At the r²SCAN+rVV10 with HSE06 band edges level, the point defect V_{F} in niobium oxytrifluoride in No. 63 (8g site at (0.22, 0.29, 0.25)) (remark: further charges may be stable) shows an unpaired-spin count for q = +1 of 0.00 and an unpaired-spin count for q = 0 of 1. According to r2SCAN meta-GGA, La2TiO5 in Pnma has a heat of formation of -3.68 eV/atom. At the r²SCAN with HSE06 band edges level, the point defect Li_{Mg} in BaMg3(CO3)4 in No. 155 (remark: further charges may be stable) shows a ZPL of the conduction-band-to-defect transition (initial charge state 0) of 4.85 eV, a Franck–Condon relaxation energy on electron trapping by the 0 charge state of 1.50 eV, an average phonon energy for electron capture in charge state 0 of 95 meV, a lower bound on the Huang–Rhys factor S for electron capture in charge state 0 of 15.9, a classical electron capture barrier for charge state 0 of 1.86 eV and a luminescence peak if a centre of charge 0 captures an electron radiatively of 3.34 eV. According to HSE06 hybrid DFT, the F_{i}-N_{O} associate in IGZO in No. 10 (alloy with ordered site occupancy) (remark: N_O–F_i(+2) can rearrange into a lower defect; N_O–F_i can rearrange into a lower defect; N_O(+5) may not be converged; F_i can rearrange into a lower defect) has an association energy (Fermi level at the valence band maximum, positive means attraction) of -1.64 eV. According to r²SCAN+rVV10, the (101) surface of KSn(C2O4)F in P21/c (ending in 2 O (out of 3 O) over SnC, C, O (out of 3 O) and OF) has a specific surface energy of 0.27 J/m^2. According to r2SCAN meta-GGA, the (001) surface of Y3Si4 in Cmcm (ending in Si over Y) has a work function Φ of 4.48 eV. At the r²SCAN with HSE06 band edges level, the point defect Li_{i} in zirconium(IV) nitride in No. 62 (assuming phase equilibrium with the bulk decomposition products) shows a formation energy for EF in the middle of the band gap of 1.35 eV. According to r²SCAN with HSE06 band edges, the point defect Mg_{Cu} in Cu3SbSe3 in No. 62 (8d site (0.1, 0.05, 0.23), growth conditions most favorable to the defect) has a formation energy for EF in the middle of the band gap of 0.99 eV. According to r2SCAN meta-GGA, a neutral O vacancy in La2Mo3O12 in P-421m (site 8f at 0.01 0.77 0.7, O-rich) has an unrelaxed E_form of 5.47 eV and a change in net magnetic moment of 0.0 Bohr magnetons. At the r2SCAN meta-GGA level, the (010) surface of manganese germanide Mn5Ge2 in No. 72 (outermost layer a half layer of Mn, subsurface Mn and Ge) shows a mean in-plane tensile surface stress of 0.3 N/m. According to r²SCAN+rVV10, the (10-11) surface of mercury zinc telluride Hg4ZnTe5 in No. 160 (outermost layer Hg, subsurface Te, Hg, Te and Zn and, on the other side, outermost layer Te, subsurface Hg, Te, Hg, Te and Zn) has an average surface energy of 0.42 J/m^2 and a directionally averaged mean tensile surface stress f of 0.1 N/m. According to r2SCAN meta-GGA, a random alloy of ZrC0.5N0.5 in Fm-3m has an E_mix of -54.0 meV/atom, a regular-solution coefficient of the mixing energy of -0.432 eV per shared site, a D_calc of 6.88 g cm⁻³ and a volume expansion relative to Vegard's rule of 0.1 %. At the r2SCAN meta-GGA level, the (10-11) surface of titanium indium nitride Ti2In2N in No. 166 (outermost layer In, subsurface In and, on the other side, outermost layer Ti, subsurface N) shows an average surface energy of 1.44 J/m^2 and a directionally averaged mean tensile surface stress f of 1.2 N/m. At the r²SCAN+rVV10 with HSE06 band edges level, interstitial Se in In2Se2S in I41md (remark: further charges may be stable) shows a (2+/0) transition level above the valence band of 0.22 eV, a (2+/0) transition level below the conduction band of 2.13 eV, a (0/2−) transition level above the valence band of 1.82 eV and a (0/2−) transition level below the conduction band of 0.53 eV. At the r2SCAN meta-GGA level, a chemically disordered alloy of Ag0.333Cu2.667AsS4 in No. 31 shows an average nearest-neighbor distance d(Cu–S) of 2.29 Å and an average nearest-neighbor distance d(Ag–S) of 2.49 Å. At the r2SCAN meta-GGA level, the (111) surface of TbMgCo4 intermetallic in No. 216 (outermost layer a half layer of Co, subsurface Tb) shows a work function Φ of 2.69 eV.